Crystal	Space group	Case	Method	Remark	Result
reaction Zn(C2H5)(dmap)* → Zn(dmap)* + C2H5* on Cu(111)	-	dmap: 1-dimethylamino-2-propoxide	rev-vdW-DF2	this method missed its lab check	energy barrier for the surface reaction from the adsorbed initial state 0.38 eV; transition-state energy relative to the gas-phase reactant -1.13 eV
one H substituting for O in amorphous In2O3	-	-	DD-PBE0	a learned potential made the glass; not checked against measurements	standard deviation over sites of the reaction energy per H for filling the vacancy from H2 gas, charge state 0 empty and +1 filled, Fermi level at the CBM 0.32 eV; standard deviation over sites of the reaction energy per H for filling the vacancy from H2 gas, charge state +2 empty and +1 filled, Fermi level at the CBM 0.36 eV
adsorbed Ru(OH) on Ru(0001)	-	-	RPBE//rev-vdW-DF2	the same calculation in rev-vdW-DF2 missed its lab check	energy of formation from Ru(s), H2O(g) and H2(g) 0.60 eV
vanadium disilicide (VSi2)	#180	free-standing [2-1-10] NW (diameter 0.46 nm), modeled as a periodic V2Si4 cell of 6 atoms	PBEsol on rescaled r²SCAN geometries	this method missed its lab check on elements' work functions; counted from a Fermi level inside its gap	workfunction ϕ 4.47 eV
beta-lanthanum	-	-	PBEsol + Boltzmann transport with electron-phonon scattering	the structure isn't fully relaxed; the lattice has imaginary phonons at 295 K in one or more functionals; the mean free path is too short for Boltzmann transport to be reliable; the phonons aren't converged	electron-phonon resistivity ρe-ph at T = 295 K 96.4 μΩ·cm; electron mean free path at 295 K, ρλ/ρph 0.728 nm
F-terminated Si(100)-(2×1) (one F per dimer atom)	-	etch step (*O)2(*SiF)SiF + HF(g) → (*O)2SiF2 + *SiHF (HF breaking the Si-Si dimer bond; O inserted in two of its back bonds), 1.18 nm² slab model	r²SCAN+rVV10	its k-points omit Γ, so the gap may be too wide	calculated HOMO–LUMO gap of the thin slab before the step, including surface states 1.55 eV; calculated electronic band gap of the thin slab in the transition structure, with surface states included 1.62 eV; calculated electronic gap of the thin slab model with surface-bound products, counting surface states 1.60 eV
SiO2 (amorphous, 4.1 surface F per nm²)	-	butanethiol adsorbed, slab cell with a surface area of 1.45 nm²	rev-vdW-DF2//r²SCAN+rVV10	not checked against measurements; one patch of a glass that a learned potential made; the slab has a lower form	non-dissociative adsorption energy (negative if bound) -0.57 eV
LaF3(0001)	-	ligand transfer F* + Hhfac → hfac* + HF, which hands hfac to a top La atom (originally bonded to 9 F), A = 1.33 nm² per surface cell	r²SCAN+rVV10	not checked against measurements	adsorption energy of the reactant in the initial state, negative when bound -1.23 eV; ΔE_rxn (separated reactants → separated products) -0.36 eV; ΔE from separated reactants to adsorbed products, prior to desorption -0.42 eV
pentatitanium trisilicide (Ti5Si3)	#193	antisite Si on the Ti sublattice (SiTi), site with 4 equivalent positions in the cell and 3.2 symmetry	PBEsol + dilute-defect thermodynamics with r²SCAN vibrations	not checked against measurements	log10 of the equilibrium defect concentration per lattice site at 400 °C in the stoichiometric crystal -23.3; log10 of the equilibrium defect concentration per lattice site at 400 °C with 0.2 at.% excess Si -10.5; log10 of the equilibrium defect concentration per lattice site at 400 °C with 0.2 at.% excess Ti -31.3
sinoite (disilicon dinitride oxide)	-	Sb atom occupying a Si lattice site (SbSi)	r²SCAN	-	unpaired electron number in the q = +1 state 0.0; unpaired electron number in the q = 0 state 1; unpaired electron number in the q = -1 state 0.0; unpaired electron number in the q = -3 state 0.0; unpaired electron number in the q = -4 state 1; local magnetic moment on the Sb atom in charge state -4, within its PAW sphere 0.32 μ_B
hydroxylated monoclinic HfO2(-111) surface (2.3 terminal OH/nm², 2.3 bridging OH/nm²)	-	surface Hf atom (bonded to 7 O; 1.5 Å below the adsorbate-free surface's top heavy atom) beside intact adsorbed O3, adsorbed at a surface density of 0.76 × 10¹⁴ per cm²	HSE06 ΔSCF on r²SCAN+rVV10 geometries	its lab check passed, but had no case like this; its calibration, in a metal, may not carry over; less sure for a transition metal in a compound	Hf 4f7/2 core ionization energy (relative to the vacuum level of the surface with no adsorbate, calibrated using one experimental peak) 21.66 eV
Ti-doped tetragonal ZrO2 (P42/nmc) with 6.25% of the cation sites substituted	-	polar-phase (001) in-plane lattice, ε∥ = -2%, this phase in its lowest-energy epitaxial orientation, single quasirandom Zr30Ti2O64 supercell	HSE06 on r²SCAN+rVV10 geometries	not checked against measurements	top of the occupied states relative to that of the polar orthorhombic Pca2_1 film, anion-aligned -0.15 eV; ΔEC relative to the polar Pca21 film (aligned at the anions) 0.30 eV
hydroxylated α-Al2O3(0001), with 15.3 bridging OH per nm²	-	band of the antisymmetric N-C stretch of CH3 bonded to N (mixed with the bend of OH bonded to two Al; rock of CH3 bonded to N; one mode per cell) at the reacting site after the step O-H* + SiMe2(NMe2)2 → O-SiMe2(NMe2)* + HNMe2, 1.4 nm² cell	GGA-PBEsol	such values missed their lab check in r2SCAN+rVV10; the product may have lower forms	vibrational frequency in the harmonic approximation 1198 1/cm
surface obtained from clean α-MoO3(010) by exchanging 7.0 O/nm² for 2 F apiece	-	A = 1.29 nm² per surface cell	HSE06//r²SCAN+rVV10	a rebuilt layer, which a real surface needn't reach; the slab may be too thin	energy of the highest occupied electronic state in the slab's upper half, with the vacuum level at zero -8.96 eV; lowest empty level of the top half of the slab, measured from vacuum -5.50 eV
reaction of adsorbed Mo(NH)Br2 with adsorbed H to produce adsorbed Mo(NH)Br and HBr on the Mo/N-terminated (001) surface of β-Mo2N	-	-	harmonic transition-state theory on r²SCAN+rVV10//rev-vdW-DF2	the same calculation in rev-vdW-DF2 missed its lab check on barriers; close to its periodic image, so may depend on the cell's size; probably too high; no saddle, and the path may rise further	log10 of the site-normalized forward rate constant in s⁻¹ at unit coverages, 200 °C -10.2; log10 of the site-normalized forward rate constant in s⁻¹ at unit coverages, 300 °C -5.8; log10 of the site-normalized forward rate constant in s⁻¹ at unit coverages, 400 °C -2.7; base-10 logarithm of the per-site reverse rate constant in s⁻¹ at 300 °C and unit coverages 9.1
amorphous InGaZnO_x (In/Ga/Zn molar ratio 4/1/1)	-	O atom (bonded to 4 In; 2.48 Å from the defect) at an O vacancy (charge +2; the missing O was bonded to 3 In and 1 Ga; nearest metals Ga at 1.6 Å, In at 2.1 Å, In at 2.5 Å, In at 2.8 Å and In at 3.3 Å)	r²SCAN	such values missed their lab check; a learned potential made the glass	C_Q(¹⁷O) 2.49 MHz; electric field gradient asymmetry parameter 0.66
rock salt-type AlN:Ca,Hf (16.7% Ca, 16.7% Hf, relative to all cations)	-	zero pressure, one Al32Ca8Hf8N48 SQS	HSE06 on r²SCAN+rVV10 geometries	not checked against measurements	VBM relative to wurtzite, aligned at the anions 0.09 eV; conduction-band offset relative to the wurtzite phase, aligned at the anions -0.10 eV
polar orthorhombic (Pca21) ZrO2 with uncompensated vacancies on 1.56% of the O sites	-	(001) film at -2% biaxial strain, Zr32O63 cell, single domain, axis 1 the long one and 3 along the polarization as counted from fluorite	r²SCAN+rVV10	not checked against measurements	effective piezoelectric coefficient d33,f of a clamped film along the film normal -3.13 pm/V
initially bare wurtzite ZnO(10-10), after replacing 8.9 O per nm² by S	-	1.34 nm² cell	r²SCAN+rVV10	a rebuilt layer, which a real surface needn't reach; from a provisional projection	bond-averaged S–Zn ICOHP for added S with 4-fold Zn coordination and at least one bonded Zn more than 0.6 Å above it -1.88 eV; mean ICOBI per S–Zn bond for added S coordinated to 4 Zn and lying more than 0.6 Å below at least one of them 0.29
amorphous In-Ga-Zn oxide (In:Ga:Zn = 1:1:2)	-	O atom (bonded to 2 In and 2 Zn at 2.02 to 2.26 Å), defect-free, quenched sample 2	HSE06 on r²SCAN geometries	such values missed their lab check; a learned potential made the glass; the sign means little, as η is near 1	C_Q(¹⁷O) 3.24 MHz
AlH3(N(CH3)3) adsorbed at the Al/Ni-terminated (110) face of NiAl	-	-	rev-vdW-DF2	-	minimum bond length from adsorbed-species aluminum to surface nickel 2.43 Å; shortest Al-Al bond length at the adsorbate/surface interface 2.85 Å; minimum bond length from adsorbed-species hydrogen to surface nickel 1.56 Å; d_Al–N of the adsorbed species 2.10 Å; longest C-N bond length in the adsorbate 1.49 Å; longest Al-H bond length in the adsorbate 1.84 Å
W on Ga's site near the interface of amorphous Al2O3 on amorphous InGa3Zn2O8	-	6.3 Å into the amorphous InGa3Zn2O8 from interface 1	HSE	one site in one model; one charge is only metastable; the glass itself may hold the carrier; this method missed its lab check	(+2/+1) charge transition level above the a-InGa3Zn2O8 VBM 3.13 eV
BaAlGe	#187	r2SCAN-optimized geometry	PBEsol + Boltzmann transport with a constant relaxation time	the same calculation in r2SCAN missed its lab check on Hall coefficients for a constant mean free path; the lattice has imaginary phonons at 295 K in one or more functionals; so anisotropic that a polycrystal's value can lie far from the mean	normal Hall coefficient at 295 K (low field along a, negative for n-type conduction) 3.52 ×10⁻¹⁰ m³/C; ordinary Hall coefficient R0 in the low-field limit (T = 295 K, H ∥ c, negative for electrons) -3.06 ×10⁻¹⁰ m³/C; directionally averaged low-field Hall coefficient R0 at T = 295 K 1.33 ×10⁻¹⁰ m³/C
zero-bias junction of w-AlN(0001) with O-terminated IrO2(101) on both sides	-	8 cation monolayers, rutile-phase IrO2 epitaxially strained to the film, monodomain	PBEsol on r²SCAN+rVV10 geometries	the same calculation in r2SCAN+rVV10 missed its lab check; an electrode reconstructed; an interface reacted; includes any change in the interface's bonding	electron barrier with polarization pointing away from the electrode minus that with it pointing toward the electrode 0.33 eV